Relaxed structures from a DFT study of an As vacancy near the interface of Al2O3 on In0.5Ga0.5As(110)

They can include metastable forms and reference structures, such as a clean host or a free molecule. Learned potentials proposed many of the starting structures, and made any amorphous part.

A periodic cell (Al60As53Ga30H4In24O90, charge -2, net moment 1 μB), relaxed in r2SCAN:
261
Lattice="11.849 0 0 0 12.4576 0 0.4713 -0.3127 30.4117" pbc="T T T"
As 1.635 4.065 0.18
As 1.633 8.174 0.198
As 7.379 8.252 0.184
As 1.625 12.359 0.337
As 7.829 4.15 0.45
Ga 3.088 6.121 0.506
Ga 9.092 1.911 0.645
Ga 8.92 6.454 0.678
Ga 8.945 10.045 0.716
Ga 2.744 10.232 0.845
As 7.736 12.284 0.808
Ga 2.732 2.022 0.892
H 8.531 12.299 2.096
In 0.224 4.065 2.4
In 6.115 4.1 2.517
In 6.07 8.146 2.479
In 0.278 8.163 2.45
In 0.171 12.293 2.532
As 4.446 2.049 2.639
As 4.434 6.099 2.595
As 10.441 6.144 2.582
As 4.409 10.186 2.639
As 10.438 10.183 2.646
As 10.481 1.968 2.653
In 5.843 12.333 2.723
As 1.683 4.024 4.617
As 7.653 4.003 4.643
As 1.732 8.126 4.634
As 7.622 8.138 4.612
Ga 8.995 1.917 4.682
Ga 3.056 1.958 4.729
Ga 3.121 6.06 4.681
Ga 9.033 6.085 4.667
Ga 3.063 10.214 4.733
Ga 8.987 10.212 4.669
As 1.714 12.305 4.669
As 7.591 12.299 4.703
In 0.104 3.959 6.727
In 6.034 8.106 6.725
In 11.943 8.12 6.69
As 10.346 10.203 6.717
As 4.419 1.902 6.794
As 10.337 1.888 6.76
In 6.053 3.961 6.751
As 4.441 6.024 6.75
As 10.349 6.039 6.757
As 4.442 10.195 6.77
In 6.023 12.286 6.827
In 11.952 12.279 6.756
As 1.667 3.913 8.837
Ga 3.034 5.996 8.798
As 1.7 8.086 8.752
As 7.611 8.101 8.81
Ga 3.057 10.179 8.838
Ga 8.979 10.183 8.796
Ga 3.062 1.839 8.898
Ga 8.979 1.867 8.867
As 7.603 3.939 8.859
Ga 8.973 6.02 8.854
As 1.668 12.241 8.855
As 7.611 12.254 8.894
As 4.381 5.995 10.85
In 11.951 8.089 10.833
As 10.311 10.129 10.835
As 10.3 1.822 10.948
In 5.958 3.891 10.941
In 11.884 3.915 10.929
As 10.301 6.007 10.934
In 5.974 8.071 10.881
As 4.422 10.174 10.892
As 4.421 1.773 10.987
In 11.929 12.199 10.978
In 6.119 12.176 11.085
Ga 2.974 6.071 12.885
Ga 3.016 10.19 12.942
Ga 2.963 1.791 13.045
As 1.696 3.946 12.961
Ga 8.841 5.894 13.002
As 7.493 7.962 12.989
As 1.597 8.144 12.963
Ga 8.925 1.752 13.066
As 7.486 3.817 13.068
Ga 9.218 9.779 13.086
As 1.563 12.187 13.135
As 7.729 12.019 13.19
In 11.295 8.647 14.598
As 10.519 1.816 14.936
As 10.322 6.116 14.948
In 11.91 4.012 15.004
As 4.224 6.061 15.005
As 4.434 10.226 15.028
In 11.396 11.719 15.042
In 5.805 3.953 15.147
In 5.926 8.07 15.122
As 4.314 1.817 15.181
In 6.176 12.296 15.386
Ga 2.353 6.405 16.618
Ga 2.653 9.933 16.704
Ga 9.139 10.373 16.761
As 7.795 3.863 16.935
As 0.841 8.309 16.851
Ga 2.688 1.992 17.049
Ga 8.919 6.04 16.965
As 1.543 12.208 16.984
Ga 9.373 1.866 17.094
As 7.595 8.089 17.16
As 1.334 4.172 17.323
As 7.809 -0.004 17.458
H 3.381 9.454 18.145
O 3.35 6.737 18.231
O 10.475 10.051 18.245
O 10.529 2.719 18.442
H 7.233 3.82 18.352
Al 11.48 11.46 18.544
O 9.877 5.554 18.801
O 3.424 1.527 18.877
Al 11.121 4.314 18.946
O 10.564 0.327 19.049
O 4.957 4.204 19.051
Al 2.198 0.174 19.319
Al 3.757 5.441 19.334
Al 3.841 8.08 19.315
O 5.255 9.178 19.535
Al 7.12 8.598 19.57
O 8.087 10.049 19.579
Al 9.828 9.341 19.743
O 0.877 11.218 19.768
Al 11.138 1.723 19.892
Al 4.04 2.811 19.935
O 8.87 7.847 19.872
O 6.29 11.697 20.047
O 1.131 1.416 20.22
O 2.803 4.194 20.197
Al 9.016 6.194 20.213
O 3.293 11.36 20.244
Al 6.251 4.168 20.28
O 4.564 6.703 20.313
O 2.347 8.478 20.343
O 5.947 2.436 20.374
Al 4.943 10.702 20.371
O 7.352 5.546 20.468
O 0.803 5.875 20.475
Al 1.967 10.19 20.585
Al 6.369 0.803 20.713
O 10.976 3.669 20.656
O 11.356 8.659 20.715
Al 8.229 11.297 20.76
Al 0.863 7.536 20.925
O 9.974 10.744 20.946
O 8.093 0.651 21.074
O 6.748 8.082 21.352
Al 1.691 4.734 21.457
Al 5.908 6.489 21.474
O 3.575 2.226 21.618
O 10.699 1.274 21.666
Al 1.877 1.885 21.735
O 5.422 4.659 21.806
O 9.868 6.042 21.83
Al 11.203 10.055 21.985
O 5.338 0.536 22.081
O 5.008 10.294 22.145
Al 9.05 1.516 22.208
Al 10.283 4.31 22.158
O 1.24 10.079 22.189
O 7.729 10.613 22.4
O 1.176 3.297 22.48
Al 6.49 9.344 22.54
O 8.809 3.259 22.578
O 2.649 5.531 22.719
O 0.619 7.223 22.76
O 1.458 0.602 22.918
Al 4.856 2.09 22.931
Al 11.515 0.508 23.023
Al 10.671 7.268 22.972
O 5.183 6.74 23.069
O 10.471 8.983 23.237
Al 4.819 11.74 23.25
Al 4.359 5.146 23.268
O 11.104 11.349 23.355
O 8.956 0.548 23.697
O 11.181 4.484 23.668
Al 1.993 9.761 23.733
O 6.511 2.126 23.853
Al 1.999 6.724 23.905
O 2.933 8.29 23.865
Al 7.986 11.484 23.934
O 4.321 3.528 23.989
O 4.124 0.869 24.117
Al 7.684 3.447 24.066
O 3.214 11.033 24.134
Al 0.51 3.088 24.243
O 6.19 8.815 24.182
O 6.294 11.833 24.247
O 11.22 1.659 24.327
Al 2.391 0.626 24.445
Al 4.576 7.741 24.382
O 6.971 4.872 24.637
O 10.156 6.782 24.596
Al 10.76 10.139 24.621
O 2.093 2.313 24.925
O 3.68 6.118 24.888
O 0.745 9.778 24.951
O 8.897 10.404 24.977
Al 6.14 0.894 25.205
Al 9.569 1.389 25.198
Al 11.273 5.421 25.22
O 8.884 3.036 25.326
O 0.959 6.468 25.393
Al 3.73 2.863 25.508
O 12.12 3.919 25.815
Al 6.592 8.591 25.9
O 2.093 -0.099 26.031
O 7.782 0.629 25.962
Al 3.322 11.084 25.973
O 7.565 7.093 26.073
Al 9.319 7.104 26.134
O 4.864 8.246 26.122
O 5.054 1.877 26.302
Al 6.893 5.396 26.281
O 10.803 10.372 26.409
O 4.914 11.427 26.357
Al 3.835 5.684 26.612
O 3.038 4.059 26.688
O 10.255 5.726 26.744
Al 0.687 10 26.791
Al 9.011 10.17 26.793
O 10.15 1.514 26.852
O 2.545 9.772 26.858
O 7.175 9.883 26.947
Al 9.033 3.126 27.137
O 5.418 5.503 27.083
Al 1.231 6.876 27.139
Al 1.363 3.733 27.19
O 9.482 8.43 27.282
O 2.949 7.025 27.425
O 7.777 4.382 27.471
Al 3.787 8.63 27.516
O 12.187 8.326 27.595
Al 7.942 0.419 27.719
Al 5.774 10.773 27.72
Al 1.792 0.409 27.781
O 0.977 2.056 27.794
O 0.798 5.318 27.938
O 0.537 11.542 27.955
O 9.103 11.552 27.973
Al 4.986 1.279 28.053
Al 11.123 1.933 28.24
O 6.307 -0.056 28.279
O 3.408 0.656 28.271
O 8.099 2.064 28.269
O 10.438 3.581 28.313
Al 10.909 5.274 28.331
O 4.792 9.592 28.535
Al 10.693 8.301 28.618
Al 6.996 3.387 28.838
Al 10.757 11.542 28.772
O 5.473 2.644 28.978
O 10.547 6.652 29.35
O 10.728 0.773 29.492
O 10.602 9.868 29.477
H 4.621 5.809 29.764

A periodic cell (Al60As53Ga30H4In24O90, charge +1), relaxed in r2SCAN:
261
Lattice="11.849 0 0 0 12.4576 0 0.4713 -0.3127 30.4117" pbc="T T T"
As 1.727 4.14 0.159
As 1.697 8.235 0.23
As 7.405 8.277 0.232
As 1.711 12.444 0.313
As 7.849 4.154 0.438
Ga 3.172 6.199 0.516
Ga 9.11 1.916 0.668
Ga 8.939 6.466 0.697
Ga 8.988 10.043 0.762
As 7.776 12.289 0.83
Ga 2.839 2.109 0.875
Ga 2.796 10.305 0.854
H 8.594 12.308 2.105
In 0.303 4.132 2.373
In 6.194 4.172 2.54
In 0.354 8.22 2.491
In 6.127 8.216 2.527
In 0.255 12.369 2.506
As 10.558 2.036 2.64
As 4.537 2.12 2.644
As 4.509 6.168 2.621
As 10.512 6.201 2.582
As 4.473 10.26 2.654
As 10.531 10.25 2.655
In 5.918 12.397 2.747
As 1.782 4.116 4.601
As 7.732 8.236 4.63
As 1.822 12.4 4.641
Ga 9.101 2.013 4.68
Ga 3.158 2.056 4.716
As 7.769 4.105 4.651
Ga 3.211 6.153 4.7
Ga 9.14 6.185 4.674
As 1.819 8.213 4.7
Ga 3.15 10.301 4.741
Ga 9.098 10.305 4.679
As 7.702 12.391 4.706
In 0.228 -0.057 6.712
In 0.229 4.088 6.707
In 6.186 4.089 6.749
In 6.164 8.222 6.737
As 10.486 10.316 6.727
In 6.146 -0.064 6.814
As 4.564 2.028 6.771
As 10.474 2.01 6.758
As 4.565 6.148 6.767
As 10.478 6.159 6.776
In 0.23 8.231 6.795
As 4.561 10.298 6.775
As 1.865 -0.057 8.769
Ga 3.2 2.027 8.834
As 1.819 4.091 8.816
Ga 3.203 6.163 8.82
As 7.783 8.228 8.82
Ga 3.192 10.298 8.829
Ga 9.136 10.306 8.786
As 7.776 -0.073 8.866
Ga 9.141 2.002 8.854
As 7.769 4.069 8.856
Ga 9.134 6.151 8.863
As 1.819 8.219 8.929
In 0.307 -0.062 10.844
As 4.629 6.179 10.847
As 4.626 10.298 10.85
As 10.566 10.323 10.795
In 6.186 -0.06 10.94
As 4.538 1.981 10.938
In 0.222 4.048 10.899
In 6.147 4.045 10.92
In 6.258 8.26 10.941
As 10.477 1.974 10.954
As 10.454 6.12 10.995
In 0.204 8.202 11.037
Ga 3.292 6.073 12.878
Ga 3.349 10.326 12.925
Ga 3.181 1.937 13.03
Ga 9.075 2.035 13.036
As 1.86 4.056 12.963
Ga 9.008 6.121 13.034
As 1.859 12.296 12.967
As 7.684 0.025 13.081
As 7.666 4.06 13.064
As 1.988 8.219 13.116
As 7.82 8.271 13.085
In 9.457 10.495 13.191
In 11.676 11.969 14.643
As 10.588 1.915 14.996
In 12.054 4.072 14.983
As 4.543 6.037 14.973
As 4.703 10.322 15.005
As 10.367 6.144 15.107
In 6.107 8.125 15.071
As 4.491 1.88 15.18
In 6.092 3.917 15.185
In 6.332 -0.066 15.334
As 1.444 8.327 15.525
Ga 10.806 8.561 15.519
Ga 2.601 6.212 16.43
Ga 2.827 10.175 16.52
Ga 9.1 9.861 16.849
As 1.495 12.234 16.863
Ga 2.769 1.933 16.95
As 7.955 3.557 17.074
Ga 8.934 5.801 17.092
Ga 9.755 1.593 17.332
As 1.47 4.172 17.274
As 7.514 7.833 17.258
As 8.074 12.101 17.254
H 3.105 9.395 17.957
O 3.209 6.702 18.174
H 7.195 3.649 18.392
O 10.397 9.87 18.352
O 10.883 2.824 18.484
O 3.31 1.446 18.833
O 9.897 5.507 18.899
O 10.487 0.491 18.979
O 4.831 4.12 19.02
Al 11.299 4.452 19.165
Al 10.937 11.318 19.205
Al 2.041 0.12 19.25
Al 3.61 5.346 19.261
Al 3.715 7.988 19.297
O 5.101 9.113 19.457
Al 6.969 8.457 19.588
O 7.997 9.879 19.662
O 0.743 11.188 19.741
Al 9.679 9.098 19.79
Al 3.915 2.723 19.92
O 8.706 7.671 19.938
Al 11.159 1.827 19.985
O 6.22 11.633 19.998
O 3.172 11.261 20.14
O 2.671 4.114 20.184
O 2.162 8.379 20.238
O 1.078 1.346 20.265
O 5.833 2.338 20.31
Al 6.113 4.07 20.264
Al 8.9 6.028 20.277
O 4.416 6.61 20.267
Al 4.837 10.642 20.313
O 0.61 5.702 20.383
O 7.229 5.422 20.456
Al 1.849 10.115 20.528
Al 6.252 0.735 20.726
O 11.219 8.536 20.706
Al 8.021 11.232 20.713
O 10.9 3.6 20.78
O 10.019 10.766 20.759
Al 0.724 7.397 20.907
O 7.99 0.57 21.06
O 6.569 7.985 21.323
Al 1.583 4.612 21.482
Al 5.75 6.382 21.459
O 3.5 2.162 21.622
O 10.617 1.168 21.662
Al 1.822 1.781 21.793
O 5.277 4.567 21.775
O 9.744 5.929 21.887
O 5.197 0.433 22.047
Al 11.138 9.966 21.982
O 1.159 9.974 22.147
O 4.931 10.217 22.072
Al 8.959 1.417 22.214
Al 10.149 4.21 22.268
O 7.699 10.503 22.351
O 1.094 3.193 22.515
Al 6.399 9.265 22.515
O 8.696 3.146 22.608
O 2.541 5.458 22.689
O 0.506 7.075 22.704
O 1.373 0.498 22.954
Al 4.766 1.988 22.969
Al 10.562 7.164 23.002
Al 11.423 0.43 23.053
O 5.071 6.639 23.058
O 10.371 8.895 23.185
Al 4.715 11.629 23.224
Al 4.25 5.05 23.273
O 10.998 11.251 23.296
O 8.889 0.443 23.69
O 11.097 4.404 23.726
Al 1.925 9.683 23.719
O 2.833 8.193 23.811
O 6.4 1.978 23.863
Al 1.907 6.633 23.908
Al 7.916 11.384 23.919
O 4.226 3.439 23.996
O 4.038 0.751 24.128
Al 7.542 3.311 24.108
O 6.103 8.726 24.144
O 3.18 10.902 24.127
O 6.219 11.701 24.165
Al 0.423 3.007 24.302
O 11.129 1.576 24.351
Al 4.479 7.661 24.363
Al 2.3 0.581 24.483
O 6.861 4.769 24.635
O 10.083 6.725 24.629
Al 10.676 10.05 24.603
O 2.024 2.257 24.947
O 3.566 6.037 24.875
O 0.654 9.697 24.909
O 8.825 10.291 24.945
Al 9.448 1.285 25.222
Al 5.966 0.669 25.27
O 8.774 2.934 25.341
Al 11.196 5.353 25.271
O 0.87 6.412 25.392
Al 3.663 2.818 25.55
O 12.051 3.853 25.862
Al 6.513 8.523 25.873
O 2.018 -0.186 26.032
O 7.688 0.487 25.952
Al 3.299 11.05 25.968
O 7.488 7.03 26.058
O 4.776 8.199 26.086
Al 9.237 7.05 26.167
O 4.986 1.835 26.314
Al 6.811 5.328 26.274
O 4.909 11.51 26.284
O 10.735 10.337 26.374
Al 3.747 5.634 26.614
O 2.961 4.011 26.713
O 10.169 5.669 26.772
O 2.491 9.732 26.812
Al 0.622 9.966 26.77
Al 8.944 10.117 26.782
O 10.055 1.428 26.866
O 7.098 9.838 26.896
Al 8.954 3.074 27.146
O 5.336 5.471 27.064
Al 1.151 6.834 27.144
Al 1.297 3.686 27.249
O 9.415 8.39 27.293
O 2.87 6.982 27.416
O 7.7 4.333 27.475
Al 3.709 8.583 27.495
O 12.124 8.296 27.587
Al 7.897 0.364 27.724
Al 5.73 10.764 27.672
Al 1.734 0.34 27.814
O 0.92 1.994 27.814
O 0.721 5.283 27.952
O 0.475 11.478 27.959
O 9.043 11.482 27.98
Al 4.938 1.25 28.071
O 3.373 0.58 28.216
Al 11.058 1.868 28.227
O 6.254 -0.093 28.283
O 8.018 2.014 28.269
O 10.379 3.519 28.303
Al 10.834 5.221 28.357
O 4.714 9.603 28.449
Al 10.637 8.269 28.626
Al 10.698 11.495 28.785
Al 6.94 3.346 28.866
O 5.412 2.602 29.024
O 10.511 6.621 29.36
O 10.691 0.724 29.496
O 10.579 9.829 29.492
H 4.727 5.898 29.792

A periodic cell (Al60As53Ga30H4In24O90, charge -1), relaxed in r2SCAN:
261
Lattice="11.849 0 0 0 12.4576 0 0.4713 -0.3127 30.4117" pbc="T T T"
As 1.7 4.099 0.16
As 1.676 8.202 0.227
As 7.402 8.26 0.21
As 1.685 12.403 0.321
As 7.85 4.148 0.447
Ga 3.147 6.159 0.51
Ga 9.11 1.907 0.665
Ga 8.941 6.458 0.698
Ga 8.976 10.04 0.739
As 7.764 12.28 0.822
Ga 2.808 2.065 0.88
Ga 2.783 10.268 0.852
H 8.573 12.296 2.104
In 0.285 4.095 2.384
In 6.176 4.136 2.544
In 0.34 8.186 2.497
In 6.112 8.177 2.507
In 0.235 12.331 2.521
As 10.537 2 2.645
As 4.513 2.083 2.635
As 4.486 6.129 2.606
As 10.497 6.168 2.583
As 4.454 10.219 2.645
As 10.508 10.214 2.633
In 5.895 12.36 2.746
As 1.755 4.066 4.605
As 7.7 8.182 4.612
Ga 3.135 2.006 4.721
Ga 9.066 1.957 4.685
As 7.738 4.054 4.656
Ga 3.19 6.102 4.696
Ga 9.115 6.135 4.68
As 1.797 8.164 4.698
Ga 3.132 10.252 4.744
Ga 9.069 10.252 4.652
As 7.667 12.335 4.705
As 1.797 12.35 4.652
In 0.182 4.013 6.711
In 6.133 8.156 6.732
As 10.453 10.252 6.679
In 0.198 12.335 6.737
As 10.431 1.937 6.751
As 4.529 1.964 6.771
In 6.157 4.027 6.772
As 4.528 6.08 6.761
As 10.448 6.099 6.772
In 0.204 8.171 6.804
As 4.53 10.237 6.773
In 6.115 12.333 6.834
Ga 9.105 10.243 8.741
As 1.753 3.979 8.813
Ga 3.118 6.049 8.799
As 7.741 8.161 8.802
Ga 3.146 10.229 8.835
As 1.805 12.32 8.806
Ga 3.168 1.934 8.853
Ga 9.109 1.929 8.87
As 7.746 4.009 8.864
Ga 9.111 6.092 8.883
As 1.781 8.137 8.927
As 7.738 12.318 8.879
As 10.524 10.239 10.714
As 4.509 6.022 10.815
In 6.086 8.098 10.844
As 4.594 10.238 10.826
As 4.524 1.902 10.935
In 0.187 3.985 10.941
In 6.134 3.961 10.95
In 0.258 12.315 10.927
As 10.442 1.901 10.959
As 10.416 6.052 11.007
In 6.188 12.315 11.013
In 0.174 8.139 11.071
Ga 3.216 6.038 12.896
Ga 3.331 10.317 12.92
Ga 3.15 1.919 13.025
As 1.79 4.013 13.022
As 7.553 7.919 12.956
In 9.254 9.948 13.004
As 1.841 12.287 13.02
Ga 9.057 1.836 13.068
As 7.655 3.889 13.084
Ga 9.006 5.949 13.112
As 1.969 8.216 13.111
As 7.742 12.228 13.114
In 11.818 11.936 14.904
As 10.6 1.823 14.992
In 11.877 4.093 15.008
As 4.437 6.023 15.013
As 4.709 10.304 14.989
As 10.44 6.298 15.073
In 6.055 8.075 15.091
Ga 10.784 9.517 15.061
As 4.505 1.868 15.156
In 6.05 3.933 15.192
In 6.356 -0.09 15.368
As 1.241 8.401 15.475
Ga 2.45 6.268 16.436
Ga 2.808 10.116 16.475
Ga 9.189 9.984 16.824
Ga 2.851 1.938 16.986
As 7.938 3.666 17.049
Ga 8.974 5.891 16.989
As 1.656 12.266 16.962
As 7.559 7.916 17.227
Ga 9.646 1.632 17.283
As 1.425 4.158 17.276
As 8.005 12.19 17.387
H 3.112 9.346 17.947
O 3.157 6.726 18.168
H 7.238 3.714 18.413
O 10.429 9.881 18.394
O 10.772 2.805 18.47
O 3.385 1.487 18.907
O 9.914 5.527 18.879
O 10.508 0.472 19.007
O 4.84 4.16 19.018
Al 11.277 4.423 19.075
Al 3.599 5.378 19.239
Al 3.705 8.032 19.25
Al 10.975 11.321 19.224
Al 2.105 0.163 19.29
O 5.106 9.144 19.457
Al 6.98 8.481 19.556
O 8.006 9.9 19.685
Al 9.685 9.12 19.799
O 0.769 11.22 19.792
O 8.716 7.695 19.938
Al 11.164 1.823 19.952
Al 3.95 2.782 19.958
O 6.234 11.651 20.034
O 2.695 4.148 20.203
Al 6.144 4.119 20.232
Al 8.927 6.052 20.246
O 4.424 6.648 20.233
O 3.202 11.298 20.2
O 1.099 1.389 20.266
O 5.863 2.392 20.346
O 2.182 8.426 20.26
Al 4.856 10.656 20.328
O 0.659 5.772 20.417
O 7.25 5.465 20.463
Al 1.877 10.153 20.558
Al 6.273 0.772 20.709
O 10.963 3.63 20.748
Al 8.047 11.267 20.709
O 11.215 8.551 20.758
O 10.026 10.789 20.791
Al 0.754 7.446 20.925
O 8.007 0.604 21.069
O 6.577 8.021 21.312
Al 5.753 6.424 21.429
Al 1.589 4.658 21.473
O 10.644 1.208 21.669
O 3.522 2.208 21.656
Al 1.841 1.829 21.787
O 5.285 4.608 21.755
O 9.775 5.959 21.872
Al 11.146 9.996 21.995
O 5.239 0.482 22.059
O 4.955 10.248 22.098
Al 8.987 1.45 22.207
Al 10.201 4.243 22.23
O 1.17 10.001 22.171
O 7.718 10.537 22.363
O 1.117 3.232 22.525
Al 6.427 9.291 22.509
O 8.74 3.183 22.599
O 2.55 5.485 22.703
O 0.531 7.132 22.736
O 1.404 0.537 22.952
Al 11.456 0.464 23.045
Al 4.801 2.034 22.963
O 5.08 6.676 23.041
Al 10.582 7.207 22.98
Al 4.263 5.084 23.247
O 10.383 8.935 23.217
Al 4.75 11.674 23.224
O 11.024 11.291 23.316
O 8.907 0.484 23.693
O 11.118 4.428 23.715
Al 1.942 9.717 23.728
O 2.857 8.234 23.832
O 6.438 2.033 23.87
Al 1.927 6.671 23.91
Al 7.938 11.421 23.916
O 4.267 3.484 24.003
O 4.077 0.797 24.136
Al 7.597 3.36 24.091
O 6.134 8.749 24.144
O 3.187 10.956 24.128
O 6.244 11.747 24.187
Al 0.451 3.038 24.29
O 11.162 1.601 24.354
Al 4.505 7.689 24.358
Al 2.338 0.604 24.476
O 6.918 4.811 24.633
O 10.105 6.748 24.614
Al 10.697 10.09 24.616
O 2.053 2.281 24.947
O 3.594 6.073 24.876
O 0.678 9.737 24.928
O 8.845 10.343 24.96
Al 6.016 0.747 25.246
Al 9.486 1.32 25.213
O 8.813 2.969 25.338
Al 11.219 5.381 25.252
O 0.894 6.437 25.399
Al 3.688 2.845 25.541
O 12.076 3.881 25.852
Al 6.536 8.549 25.872
O 2.048 -0.15 26.036
O 7.711 0.54 25.958
Al 3.309 11.068 25.967
O 7.512 7.057 26.062
Al 9.262 7.071 26.15
O 4.801 8.225 26.087
O 5.008 1.859 26.316
Al 6.841 5.354 26.272
O 4.912 11.499 26.306
O 10.754 10.356 26.393
Al 3.774 5.659 26.607
O 2.986 4.036 26.71
O 10.194 5.692 26.76
O 2.51 9.752 26.824
Al 0.643 9.984 26.779
Al 8.961 10.139 26.787
O 10.082 1.453 26.863
O 7.119 9.856 26.907
Al 8.978 3.094 27.142
O 5.362 5.491 27.058
Al 1.176 6.852 27.146
Al 1.32 3.706 27.237
O 9.436 8.406 27.284
O 2.896 7.002 27.418
O 7.724 4.353 27.475
Al 3.735 8.603 27.495
O 12.145 8.312 27.589
Al 7.909 0.388 27.722
Al 5.744 10.774 27.683
Al 1.756 0.367 27.807
O 0.937 2.016 27.806
O 0.746 5.3 27.952
O 0.497 11.503 27.956
O 9.056 11.508 27.98
Al 4.955 1.268 28.068
O 3.385 0.618 28.241
Al 11.078 1.891 28.229
O 6.27 -0.076 28.285
O 8.045 2.035 28.27
O 10.399 3.542 28.301
Al 10.856 5.242 28.346
O 4.741 9.604 28.47
Al 10.653 8.281 28.619
Al 10.716 11.512 28.775
Al 6.964 3.365 28.864
O 5.437 2.624 29.011
O 10.525 6.635 29.352
O 10.705 0.739 29.491
O 10.586 9.844 29.477
H 4.689 5.858 29.773
